Computed values

When Al(C2H5)3I on Al-terminated gamma-TiAl(110) is calculated with rev-vdW-DF2, the shortest bond from adsorbate C to surface Al is 2.44 Å, the shortest bond from adsorbate I to surface Al is 2.76 Å, the longest Al-C bond length within the adsorbate is 2.05 Å, the longest C-C bond length within the adsorbate is 1.54 Å and the Al-I bond length within the adsorbate is 2.81 Å. We ran rev-vdW-DF2 on adsorbed CH3N(CH)CH on Al/Rh-terminated RhAl(110) and found that its shortest bond from adsorbate C to surface Al is 2.06 Å, its shortest bond from adsorbate C to surface Rh is 1.99 Å, its longest C-H bond length within the adsorbate is 1.10 Å and its longest C-N bond length within the adsorbate is 1.47 Å. When CH2C adsorbate on Al3Ta(110), Al-terminated is calculated with rev-vdW-DF2, the shortest bond from adsorbate C to surface Al is 1.94 Å, the shortest bond from adsorbate C to surface Ta is 2.41 Å, the C-C bond length within the adsorbate is 1.40 Å and the C-H bond length within the adsorbate is 1.10 Å. When adsorbed CH3CCH on Al/Sc-terminated Al3Sc(111) is calculated with rev-vdW-DF2, the shortest bond from adsorbate C to surface Al is 2.02 Å, the shortest bond from adsorbate C to surface Sc is 2.40 Å, the C-H bond length within the adsorbate is 1.10 Å and the longest C-C bond length within the adsorbate is 1.51 Å. When CH3NC(CH3)NCH2* on Al-terminated θ-CuAl2(001) is calculated with rev-vdW-DF2, the shortest bond from adsorbate C to surface Al is 2.04 Å, the shortest bond from adsorbate N to surface Al is 1.98 Å, the longest C-N bond length within the adsorbate is 1.51 Å and the C-C bond length within the adsorbate is 1.50 Å. We ran rev-vdW-DF2 on Al(acac)(CH3)2 adsorbed on Al-terminated RuAl(100) (acac: acetylacetonate) and found that its shortest bond from adsorbate C to surface Al is 2.19 Å, its shortest bond from adsorbate O to surface Al is 1.92 Å, its longest Al-C bond length within the adsorbate is 1.98 Å, its longest C-C bond length within the adsorbate is 1.52 Å, its longest Al-O bond length within the adsorbate is 1.89 Å and its longest C-O bond length within the adsorbate is 1.48 Å. When adsorbed cyclo[CH2CH2CHCHCH] on the Al-terminated Al3Ti(110) surface is calculated with rev-vdW-DF2, the shortest bond from adsorbate C to surface Al is 2.20 Å and the longest C-C bond length within the adsorbate is 1.56 Å. We ran r²SCAN+rVV10 on hexafluorobutadiene adsorbed on bare AlN(10-10) (non-dissociative adsorption, θ = 1.08 nm⁻²) (remark: at best metastable, as a reacted form is lower in r2SCAN+rVV10) and found that its shortest bond from adsorbate C to surface Al is 2.07 Å, its shortest bond from adsorbate F to surface Al is 1.95 Å, its shortest bond from adsorbate C to surface N is 1.42 Å, its largest change in C-C bond length on adsorption is 0.234 Å and its largest change in C-F bond length on adsorption is 0.099 Å. When benzene adsorbed on bare α-Al2O3(0001) (coverage 0.73 per nm², intact) is calculated with r²SCAN+rVV10, the shortest bond from adsorbate C to surface Al is 2.28 Å and the largest change in C-C bond length on adsorption is 0.014 Å.